Within PBEsol, β-Ga2Se3(010) surface (17.5 Å thick film) is found to have an electron affinity χ of 4.11 eV.

Within revPBE, orthorhombic PdSeS(010) surface in Pca2_1 (11.4 Å thick film) is found to have an electron affinity χ of 4.97 eV.